First-principles data

At the HSE06 level, substitutional S adjacent to substitutional S in diamond cubic Si [Fd-3m] (charge +1, spin 1/2, about D3d symmetry, nucleus: Si with 4 Si at 2.35 to 2.37 Å, 5.91 Å from the atom with the most spin, mean of 12 alike) (remark: probably depends on the cell's size; sensitive to the k-mesh; the isotropic part lacks core polarization) shows a smallest-magnitude principal value of the ²⁹Si hyperfine tensor of -10.4 MHz, an intermediate-magnitude principal value of the ²⁹Si hyperfine tensor of -10.6 MHz and a ²⁹Si A-tensor eigenvalue of greatest magnitude of -11.6 MHz.
At the HSE06 level, Hg on Si's site in zinc-blende SiGe [F-43m] (an ordered alloy, charge +1, spin 3/2, about Td symmetry, nucleus: Si with 4 Ge at 2.40 Å, 6.8 Å from the atom with the most spin, mean of 12 alike, the higher in isotropic coupling's size of 2 such) (remark: the ground state is unsure; probably depends on the cell's size; sensitive to the k-mesh; the isotropic part lacks core polarization) shows a smallest-magnitude principal value of the ²⁹Si hyperfine tensor of 0.77 MHz, an intermediate-magnitude principal value of the ²⁹Si hyperfine tensor of 1.25 MHz and a ²⁹Si A-tensor eigenvalue of greatest magnitude of 1.35 MHz.